{"formula": "Mn2O7PV", "sg": "Cm", "case": "Zn_Mn, 1 in every 8 substituted", "xc": "DFT (r2SCAN)", "net spin moment of the cell [μB]": 35, "largest spin moment on one atom [μB]": 4.196}
{"formula": "K2MoO3S", "sg": "P-1", "case": "F substituting for S, 1 in 4", "xc": "DFT-PBEsol", "remark": "doubtful: it relaxed to a cell whose proportions differ from the given one's by over 8%", "net spin moment of the cell [μB]": 1, "largest spin moment on one atom [μB]": 0.329}